According to HSE06, V_O near the Al$_2$O$_3$/In$_{0.5}$Ga$_{0.5}$As(110) interface (5.5 Å into the amorphous Al2O3 from interface 2, the lower (110) face of In0.5Ga0.5As against Al2O3, at a site bonded to 3 Al) (remark: one site in one model; shallow levels aren't counted) has a stable charge state across the In$_{0.5}$Ga$_{0.5}$As band gap of 0.00 e.